Within HSE12, tetragonal GeSnC (space group I4$_1$md, No. 109) is found to have a density of states within about 0.2 eV of the Fermi level of 0.177 states/eV per atom.
tetragonal CrNi$_5$ (space group P4/mmm, No. 123) was studied in mBEEF, where its density of states within about 0.2 eV of the Fermi level equals 1.028 states/eV per atom, its spin polarisation near the Fermi level equals -32.62 % and its largest spin moment on one atom equals 0.832 μB.